Computed values

Within PBE, Reuss's bound, as under hydrostatic pressure, FeBaSi4O10 (P4/ncc, No. 130) is found to have a bulk modulus K of 77 GPa. Measurements on FeBaSi4O10 (P4/ncc) find a bulk modulus of 62 GPa (gillespite I (tetragonal), single crystal, isothermal, static compression).
Within r2SCAN+D4, gamma-Ni31Si12 is found to have a bulk modulus K of 230 GPa.
calcite CaCO3 (R-3c, No. 167) was studied in vdW-DF-cx, Reuss's bound, as under hydrostatic pressure, where its bulk modulus K equals 75 GPa. In experiments on it, the bulk modulus is 73 GPa (calcite, equation of state).
galenobismutite (Bi2PbS4) was studied in DFT (PBEsol), where its bulk modulus K equals 52 GPa. In the lab, Bi2PbS4 (Pnma) shows a bulk modulus of 43.9 GPa (galenobismutite, single crystal, single-crystal X-ray diffraction).